Calculated properties

Q: What does SevenNet-0 (machine-learned potential) give for K3LuNb2O8 (P-3m1)?
A: The C11 is 71.75 GPa, the C12 is 48.24 GPa, the C13 is 9.05 GPa, the C33 is 70.44 GPa and the C44 is 2.44 GPa.

Task: estimate the MACE-MPA-0 (machine-learned potential) result for SrPd4O8 (R-3m).
Answer: C11 118.3 GPa, C12 157.2 GPa, C13 59.17 GPa, C33 86.47 GPa and C44 5.76 GPa